{"compound": "V2ZnSi3", "space_group": "C2", "method": "r2SCAN meta-GGA", "E_f [eV/atom]": -0.4}